First-principles data

Crystal, Space group, Case, Method, Remark, Result
monoclinic HfO2, P2_1/c, "Sc-Sc pair (ScHf–ScHf), lowest-energy configuration for each charge state", DD-r2SCAN, not checked against measurements, "P_min (q = 0), lowest principal value of the elastic dipole tensor Pij (P > 0 for expansion) -4.0 eV; intermediate eigenvalue of the elastic dipole tensor in charge state 0 (positive for lattice expansion) 0.3 eV; maximum eigenvalue of the elastic dipole tensor Pij for q = 0 (positive = expansive) 5.4 eV"
low quartz (SiO2), -, "S-Cu pair (S_O–Cu_i), lowest-energy configuration for each charge state", HSE06, not checked against measurements, "lowest diagonal component of the elastic dipole tensor in its principal axes, for charge state +1 and a Fermi level at the valence band edge (positive if it swells the crystal) 1.2 eV; middle eigenvalue of the elastic dipole tensor, charge state +1, EF at the valence band maximum (positive for lattice expansion) 5.6 eV; elastic dipole tensor, max. principal value (q = +1, EF at VBM, > 0 for expansion) 10.4 eV"